- SnCdSb₂, (110) thin film, thickness ≈ 14 Å, As substituted for the outermost Sb: HSEsol calculated energy gap 0.65 eV
- PtAg2 in P-3m1, (10-11) surface, 6.9 Å film: HSE06 calculated energy gap 0.00 eV
- CuIn2AsTe2 in I-4m2, (100) surface, 4.4 Å film: PBEsol calculated energy gap 0.41 eV
- VTiO₄ in No. 26: HSE06 calculated energy gap 2.14 eV